Simulation summary

HfBa₂O₄ (space group I4/mmm, #139)
functional: r2SCAN meta-GGA
heat of formation: -3.51 eV atom⁻¹

MoRe₄Ta₂ (space group C2/m, #12)
functional: DFT (PBEsol)
heat of formation: -0.08 eV atom⁻¹

SnCu₂Sb (space group P6̄m2, #187)
functional: DFT (PBEsol)
heat of formation: -0.05 eV atom⁻¹

InAl3BAs5 (space group Cm)
functional: r2SCAN meta-GGA
heat of formation: -0.36 eV atom⁻¹

Zn₄CdS₂Se₃ (space group Imm2, #44)
functional: HSE06 hybrid DFT
heat of formation: -0.87 eV atom⁻¹

ordered Ta₀.₂₅Nb₀.₇₅N (space group Cm, #8)
functional: MACE-MPA-0 (machine-learned potential)
heat of formation: -0.99 eV atom⁻¹

Sr2Pd4As3Sb (space group P-4m2)
functional: optB88-vdW
remark: doubtful: it includes the strain energy of another functional's geometry
heat of formation: -0.75 eV atom⁻¹

Co₂NiTi (space group P4/mmm, #123)
functional: mBEEF
remark: doubtful
heat of formation: -0.39 eV atom⁻¹

TiSnTaSe6 (space group P3m1)
functional: r2SCAN meta-GGA
remark: doubtful: it includes the strain energy of another functional's geometry
heat of formation: -0.84 eV atom⁻¹

LiB₃S₅ (space group P1, #1)
functional: DFT (PBEsol)
heat of formation: -0.58 eV atom⁻¹

C₁₂H₁₀I₂CdN₂O₄ (space group P1̄, #2)
functional: r²SCAN+D3(BJ)
heat of formation: -0.41 eV atom⁻¹

ScHfRuIn (space group P4mm)
functional: HSE06 hybrid DFT
heat of formation: -0.65 eV atom⁻¹

Pb₅Cd₃O₈ (space group Cm, #8)
functional: MACE-MPA-0 (machine-learned potential)
heat of formation: -1.13 eV atom⁻¹

Sc₂Ba₂P₂O (space group I4/mmm, #139)
functional: DFT (PBEsol)
heat of formation: -1.75 eV atom⁻¹

AgNiTi₄ (space group P4/mmm, #123)
functional: PET-OMat-S (machine-learned potential)
heat of formation: -0.19 eV atom⁻¹

Al₆CuNi₃ (space group P3m1, #156)
functional: r²SCAN+rVV10
remark: doubtful: it includes the strain energy of another functional's geometry
heat of formation: -0.55 eV atom⁻¹